With r2SCAN+rVV10, we obtain for a t-ZrO$_{2}$ (100) slab in vacuum (P42/nmc, 8 cation layers) (Miller indices referred to a 3.6 × 3.6 × 5.2 Å cell, 5 H$_{2}$O adsorbed per 37 Å² surface cell on each side) (remark: not checked against measurements; it may have no barrier to the lower form; only metastable) an E − E$_{ref}$ (ref.: bulk monoclinic P21/c with isolated H$_{2}$O at 0 K) of -169.5 meV per cation and an excess energy over the most stable geometry identified for the same slab of 4 meV per cation.
Calculations on a freestanding HfO$_{2}$ membrane with (011) faces and 8 cation layers, derived from the antipolar orthorhombic Pbca polymorph (Miller indices referred to a 10.0 × 5.2 × 5.0 Å cell, 6 H$_{2}$O adsorbed per 72 Å² surface cell on each side) with r2SCAN+rVV10 (remark: not checked against measurements) yield an E − E$_{ref}$ (ref.: bulk monoclinic P21/c with isolated H$_{2}$O at 0 K) of -2.3 meV per cation and a polymorph energy of the bulk from which the slab was cut, measured from the monoclinic (P21/c) bulk of 24.0 meV per cation.